Computed values

| Formula | Case | Functional | Remark | Result |
|---|---|---|---|---|
| low-density non-crystalline InGaZnO4 (mass density 5.53 g/cm³) | O atom (of those within 4 Å) whose 1s level changes most at an O vacancy (charge +2) | HSE06 ΔSCF on r²SCAN geometries | not checked against measurements; a learned potential made the glass; without the cell's charged background, about 0.2 eV higher per unit of positive charge; some sites include a lasting rearrangement of the glass | avg. ΔBE(O 1s) (4 sites bonded to 1 In + 1 Ga + 2 Zn, vs. mean O BE of the defect-free film) 0.45 eV |
| (-111) face of bare monoclinic HfO2 | ordered monolayer of the thiol C11H22S (R-SH → RS* + H*, R = undec-10-enyl, H* on a surface anion) | r²SCAN+rVV10 on rev-vdW-DF2 geometries | not checked against measurements; a small difference, which magnifies errors; at one density or more, protons moved, so the layer isn't quite the equation's product | energy change per molecule added on taking the packing density from 2.29 to 4.58 per nm² (negative if energy is released) -1.6 eV |
| the gas-phase dissociative electron attachment e⁻ + SiMe2(OtBu) → SiMe(OtBu)⁻ + CH3 | - | ωB97M-V//ωB97X-D3(BJ) | not checked against measurements | thermochemical threshold Eth(0 K) 2.13 eV |
| the gas-phase dissociation VO(OMe)⁻ → VO + OCH3⁻ | - | ωB97M-V//ωB97X-D3(BJ) | not checked against measurements | ΔE of dissociation at 0 K 3.77 eV |